Q: What does r2SCAN give for AgOF (C2/m)?
A: The density of states within about 0.2 eV of the Fermi level is 0.728 states/eV per atom.